DFT results

[r²SCAN ΔSCF] monoclinic ZrO2 (space group P21/c), Sc on Zr's site next to Ti on Zr's site, charge -1, atom: Sc with 7 O at 2.06 to 2.31 Å, part of the defect (remark: such values missed their lab check, which had only other elements): core-level Sc 2p binding-energy shift (relative to Sc on Zr's site at charge -1) = 0.13 eV, initial-state part of the Sc 2p shift (relative to Sc on Zr's site at charge -1) = 0.17 eV, final-state (screening) part of the Sc 2p shift (relative to Sc on Zr's site at charge -1) = -0.04 eV
[r²SCAN ΔSCF] HfZrO4 (HZO) (space group Pc, monoclinic), Sr–Sc defect pair (SrHf–ScHf), polar orthorhombic phase, Hf and Zr in alternate (001) planes, charge -1, atom: Sc with 8 O at 2.00 to 2.71 Å, part of the defect (remark: such values missed their lab check, which had only other elements): core-level Sc 2p binding-energy shift (relative to Sc on Hf's site at charge -1) = -0.01 eV, initial-state part of the Sc 2p shift (relative to Sc on Hf's site at charge -1) = -0.06 eV, final-state (screening) part of the Sc 2p shift (relative to Sc on Hf's site at charge -1) = 0.05 eV
[HSE06 ΔSCF on r²SCAN geometries] GaN (gallium nitride), Sc–S defect pair (ScGa–SN), charge +1, atom: Sc with 4 N at 2.03 to 2.44 Å and 1 S at 2.48 Å, part of the defect (remark: such values missed their lab check, which had only other elements): core-level Sc 2p binding-energy shift (relative to Sc on Ga's site at charge 0) = 0.39 eV
[r²SCAN ΔSCF] AlN (aluminum nitride), Sc–Li defect pair (ScAl–LiAl), charge -2, atom: Sc with 5 N at 1.96 to 2.85 Å, part of the defect (remark: such values missed their lab check, which had only other elements): core-level Sc 2p binding-energy shift (relative to Sc on Al's site at charge 0) = -1.27 eV, initial-state part of the Sc 2p shift (relative to Sc on Al's site at charge 0) = -1.25 eV, final-state (screening) part of the Sc 2p shift (relative to Sc on Al's site at charge 0) = -0.02 eV